NiSi₂ (Fm3̄m), aluminum atoms randomly occupying silicon lattice sites, Si-site fraction 4%, overall site fraction 2.9/100 by GGA-PBEsol => mass density 4.86 g/cc, relative volume difference from the pristine crystal with the same number of sites (uncertain by 0.5 percentage points or more) 0.1 %
Mo (Im3̄m), bromine atoms randomly occupying molybdenum lattice sites, 3.0 defects per 100 lattice sites by GGA-PBEsol => mass density 10.4 g/cc, relative volume difference from the pristine crystal with the same number of sites (uncertain by 0.5 percentage points or more) 0.2 %
Al₃Sc (Pm3̄m), indium atoms randomly occupying aluminum lattice sites, Al-site fraction 8%, overall site fraction 5.8/100 by GGA-PBEsol => mass density 3.51 g/cc, relative volume difference from the pristine crystal with the same number of sites (uncertain by 0.5 percentage points or more) 2.1 %
tetragonal (P42/nmc) Hf0.5Zr0.5O2 with Si on 6.25% of the cation sites and Ce on 6.25% of the cation sites, stress-free, one quasi-random Hf14Zr14Si2Ce2O64 cell by r²SCAN+rVV10 (remark: the tetragonal cell is distorted, and is tetragonal only on average) => ρ 7.886 g/cc
Ta (Im-3m), randomly placed Rh atoms on Ta sites, 12.0 per 100 lattice sites by GGA-PBEsol => mass density 16.8 g/cc, relative volume difference from the pristine crystal with the same number of sites (uncertain by 0.5 percentage points or more) -3.3 %
solid Fe(C11H23ClGeN2)(CO)4 (C11H23ClGeN2 has SMILES CC(C)[N]1C(C(C)(C)C)=[N+](C(C)C)[Ge-]1[Cl]), molecular solid, Pbca (No. 61), 8 formula units per unit cell by rev-vdW-DF2 => mass density 1.531 g/cc, smallest lattice constant 11.326 Å, second-shortest cell length 13.428 Å, greatest of the three unit-cell edge lengths 26.206 Å
HfN (Fm3̄m), tungsten atoms randomly occupying hafnium lattice sites, Hf-site fraction 24%, overall site fraction 12.0/100 by GGA-PBEsol => mass density 14.6 g/cc, relative volume difference from the pristine crystal with the same number of sites (uncertain by 0.5 percentage points or more) -2.9 %
Ru (P6₃/mmc), tungsten atoms randomly occupying ruthenium lattice sites, 6.2 defects per 100 lattice sites by GGA-PBEsol => mass density 13.2 g/cc, relative volume difference from the pristine crystal with the same number of sites (uncertain by 0.5 percentage points or more) 1.1 %